Computed values

Ag₂PtMg₆ [P-3m1]
functional: r²SCAN
unit-cell edge length a: 4.702 Å
c-axis length: 8.742 Å
mass per unit volume: 5.522 g cm⁻³
average distance from each atom to its closest neighbor: 2.742 Å
shortest interatomic contact: 2.634 Å

InNiRbCl₆ (11-20) surface [P312], 9.5 Å slab
functional: SOGGA
ionization potential (IP): 6.28 eV

Zr₄C₂SbS [P-6m2], neutral S monovacancy, 32-atom simulation cell
functional: HISS
average DOS within approximately ±0.4 eV of the Fermi level: 0.316 states/eV per atom

WVTaSi₆ (010) surface [Fmm2], 15.8 Å slab
functional: r²SCAN
average distance from each atom to its closest neighbor: 2.527 Å
z_max − z_min of the slab's atomic positions: 14.21 Å
shortest interatomic contact: 2.444 Å

Au5Sn [R32], Bi substituting for Sn, 1 in 4
functional: rev-vdW-DF2
remark: doubtful: it includes the strain energy of another functional's geometry
substitution energy E_sub: 0.50 eV

Co2NiCu [R3m], (11-20) surface, 3.7 Å film
functional: PBEsol
magnetic moment per atom: 1.06 μ_B/atom

SnPS₃ [R-3], 2D sheet, layer count 3
functional: r2SCAN+rVV10
cleaving energy: 0.25 J/m2

TiNbCo6 [Fm-3m]
functional: r2SCAN-L
average DOS within approximately ±0.4 eV of the Fermi level: 1.120 states/eV per atom